{"formula": "TiAgAl", "sg": "P2/m, monoclinic", "xc": "r2SCAN", "net magnetic moment [μB/atom]": 0.0}
{"formula": "(110) Rh2WO6 surface", "sg": "P42/mnm, tetragonal", "xc": "r2SCAN+U", "work function [eV]": 5.8}
{"formula": "Sr6Mn2TiGe3O18", "sg": "P3m1, trigonal", "xc": "r2SCAN", "shear modulus [GPa]": 129, "Young's modulus [GPa]": 316}
{"formula": "Hf2VMoSi2", "sg": "P-4m2", "xc": "r2SCAN", "remark": "the magnetic order is undecided", "net magnetic moment [μB/atom]": 0.0}
{"formula": "AgSbO3", "sg": "R-3c", "case": "(11-26) surface", "xc": "r2SCAN", "ionization energy [eV]": 5.4}
{"formula": "Ca2Co3O8", "sg": "P-1, triclinic", "xc": "r2SCAN+U", "shear modulus [GPa]": 61, "Young's modulus [GPa]": 160}
{"formula": "PtCO3", "sg": "P21/m, monoclinic", "xc": "HSE06+D3", "calculated least direct gap [eV]": 2.25, "calculated band gap with spin-orbit coupling [eV]": 2.20, "density [g/cm³]": 6.98, "energy above competing phases [meV/atom]": 161}
{"formula": "ScMg2", "sg": "P4/nmm", "xc": "r2SCAN", "shear modulus [GPa]": 30, "Young's modulus [GPa]": 74}
{"formula": "CaTbScO4", "sg": "Pnma", "case": "O vacancy", "xc": "r2SCAN, against HSE06's band edges", "remark": "4f levels left out", "O vacancy's donor level below the conduction-band bottom [eV]": 0.78}
{"formula": "LiLa2YTa2O8F4", "sg": "C2/c, monoclinic", "xc": "r2SCAN", "bulk modulus [GPa]": 121}
{"formula": "SiC", "sg": "P42/mnm, tetragonal", "xc": "r2SCAN", "formation energy [eV/atom]": -0.2, "experiment": "SiC (phase not stated): formation enthalpy -65.3 kJ/mol (298 K, marked uncertain)"}
{"formula": "NiV2O6", "sg": "C2/c, monoclinic", "xc": "r2SCAN+U+rVV10", "largest atomic moment [μB]": 1.69, "magnetisation [T]": 0.00, "lead of parallel spins over the best other order [meV per magnetic atom]": -2}